Q: What does HSE06 give for interstitial hydrogen near the 4H-SiC(1$\bar{1}$00)/SiO$_2$ interface (amorphous SiO$_2$ layer, 1.8 Å away from interface 2, bonded to 1 oxygen atom(s) when the charge is +1 and 1 when it is -1) (remark: one site in one model; involves a charge that breaks a bond of the interface's own; the H stays a proton, with its electrons on the stack's own atoms)?
A: The total spin magnetic moment (q = -1) is 0.00 Bohr magnetons, the shortest bond distance from the H atom, to a neighbouring O, charge state -1 is 1.021 Å and the Q(H) from IAO analysis, charge state -1 is 0.35 e.